Simulation summary

- intermetallic V₂Pd₅Rh (space group I4/mmm): PBEsol+DMFT calculated band gap 0.00 eV
- Co₂SbAsS₂ (space group P2₁), +3% uniaxial strain along [001]: r2SCAN meta-GGA calculated smallest direct gap 0.984 eV
- intermetallic Ca₃La₂ (space group R3̄m): r2SCAN+SOC density of states within about 0.2 eV of the Fermi level 1.217 states/eV per atom
- CsCoO₂ (cesium cobalt oxide) (space group P4/nmm): MACE-MPA-0+D3(BJ) (machine-learned potential) (remark: not the ground state; without LO-TO splitting) top optical phonon 705 cm⁻¹
- AlAgSeTe (space group Cc): r2SCAN meta-GGA mean distance from Te to its 4 nearest neighbours 2.707 Å
- intermetallic MgZrNi₄ (space group F4̄3m): r2SCAN meta-GGA density of states within about 0.2 eV of the Fermi level 0.578 states/eV per atom, Drude plasma energy (mean over directions) 2.679 eV, resistivity times mean free path, ρλ (mean over directions) 21.07 10⁻¹⁶ Ω m²
- RuAgBi2O6 (space group R3): HSE06 hybrid DFT net moment 0.30 μB per atom
- CsK₂I₃ (cesium potassium iodide) (space group P3̄m1): DFT-LDA hole mass (harmonic mean over directions) 1.071 m_e, shear modulus (Hill average) 6.88 GPa, Young's modulus (Hill average) 17.91 GPa, elastic constant C11 23.56 GPa, elastic constant C12 8.13 GPa
- Sc₂MgGeO₆ (space group P3̄m1), +1.6% biaxial strain in the (0001) plane: DFT-LDA energy relative to the unstrained cell 3.594 meV/atom, mean in-plane stress, positive in tension 3.202 GPa
- RbScTe₂ (rubidium scandium telluride) (space group P6₃/mmc), -0.8% biaxial strain in the (0001) plane: DFT-LDA volume 31.0 Å³ per atom
- zinc blende Si₀.₅Ge₀.₅, +2% biaxial strain in the (110) plane: AM05 energy relative to the unstrained cell 9.423 meV/atom, mean in-plane stress, positive in tension 3.373 GPa
- LaLu₃S₈ (lanthanum lutetium sulfide) (space group P1): MACE-MPA-0 (machine-learned potential) lowest optical phonon at the zone centre (negative if imaginary) 56.52 cm⁻¹
- intermetallic Ag₂NiAl₃ (space group P4/mmm), on the lattice of Rh2NiAl3: r2SCAN meta-GGA resistivity times mean free path, ρλ (along c) 14.92 10⁻¹⁶ Ω m²
- Mg₂CaSb₂O₈ (space group P3̄): r2SCAN meta-GGA volume 16.1 Å³ per atom
- intermetallic ScCu₃ (space group Fm3̄m), on the lattice of ScZn3: HISS density of states within about 0.2 eV of the Fermi level 0.522 states/eV per atom, mean Fermi velocity 6.722 10⁵ m/s
- ordered Cs₀.₅Rb₀.₅CaSb (space group P4mm): DFT (PBEsol) lowest optical phonon at the zone centre (negative if imaginary) 45.68 cm⁻¹, mean electronic relative permittivity 6.338, long-wavelength refractive index (mean over directions) 2.518, birefringence (extraordinary less ordinary index) -0.127